Computed values

Q: What does LMBJ give for monoclinic BaMg$_2$Sb$_2$ (C2/c)?
A: The theoretical E$_g$ (direct) is 1.673 eV.

Task: estimate the DFT-PBEsol result for TiNbSb (I4mm).
Answer: mean atomic volume 18.1 Å3/atom